We ran HISS on C on Si's site near the interface of nitrided SiO2 on 4H-SiC(11-20) (2.3 Å into the 4H-SiC from interface 2, at a site bonded to 3 C + 1 N) (remark: one site in one model; one charge is only metastable; the same calculation in HSE06 missed its lab check) and found that its Fermi level above the 4H-SiC VBM at which charge states +1 and 0 have equal formation energy is -0.04 eV and its Fermi level above the 4H-SiC VBM at which charge states -1 and -2 have equal formation energy is 3.83 eV.
We ran HSE06 hybrid DFT on a near-interface V_O at the 4H-SiC(0001)/Al2O3 interface (5.3 Å deep in a-Al2O3 on C-face 4H-SiC (000-1), interface 2, 3 Al neighbours) (remark: one site in one model; a metastable level; not converged with the cell's size; this method missed its lab check) and found that its Fermi level above the 4H-SiC VBM at which charge states +1 and 0 have equal formation energy is 1.72 eV, its E_CBM − ε(+1/0) in 4H-SiC is 1.41 eV, its defect level (+1/0) above E_V of a-Al2O3 is 3.69 eV and its separation between the amorphous Al2O3 conduction-band edge and the +1/0 trap level, E_C − E_t is 1.75 eV.